{"compound": "AlN", "space_group": "F-43m", "system": "+0.8% biaxial strain in the (110) plane", "method": "HSE06@PBE", "calculated band gap [eV]": 4.53, "experiment": "unstrained AlN (zinc blende, F-43m): band gap = 5.34 eV (indirect)"}
{"compound": "β-quartz GeO2", "space_group": "P6222", "method": "PBEsol", "energy relative to the Ima2 structure [meV/atom]": 49.71}